Computed values

We ran transition-state theory on optB88-vdW//r²SCAN+rVV10 on the reaction 2 PC8H18O3* → P2C16H34O5* + H2O* at a full inhibitor layer of octylphosphonic acid (bound by OctPO3H2 → PC8H18O3* + ½ H2; 5.7 per nm²) on pristine Ru(0001) (1.57 nm² cell) (remark: r2SCAN+rVV10 missed its lab check on layers' densities and losses; the reference surface relaxed to a lower form; with estimated vibrations) and found that its Arrhenius activation energy of the forward reaction at 250 °C is 1.70 eV, its log10[k₊ (s⁻¹)] for the forward reaction at 250 °C is -2.7 and its log₁₀ of the forward reaction rate per surface site (s⁻¹) at 250 °C, back reaction ignored is -2.7.